{"compound": "D019 Ti3Al(10-10)/tetragonal LaCuOSe(100) stack", "method": "r2SCAN+rVV10", "remark": "this method failed a lab check: work of separation", "work per unit area to separate the interface into two free surfaces [J/m²]": 2.23}